| crystal | method | remark | ΔE_rxn (species adsorbed separately) [eV] |
|---|---|---|---|
| *CH3CH2CH2CH3 → *CH3CH2CH2CH2 + *H over Ru(10-15) | optB88-vdW//rev-vdW-DF2 | not checked against measurements | -0.24 |
| splitting of NH2NH* into co-products NH2* and NH* on the (321) face of molybdenum | RPBE//rev-vdW-DF2 | not checked against measurements | -2.75 |